diamond cubic Si in Fd-3m, In on Si's site next to interstitial Co, charge 0, spin 1, about C3v symmetry, nucleus: Co with 9 Si at 2.46 to 2.80 Å and 1 In at 2.57 Å, part of the defect and with the most spin; r2SCAN on HSE06 geometries (remark: transition-metal guests' couplings missed their lab check; the orbital term is left out, and may be large; in a test radical the isotropic part was over 25% off the all-electron value); isotropic hyperfine coupling constant of ⁵⁹Co -98.5 MHz; axial part (A∥ − A_iso)/2 of the ⁵⁹Co hyperfine coupling 8.82 MHz